When Zn2STe in C2 is calculated with AM05, the cell volume per atom is 24.1 Å3/atom.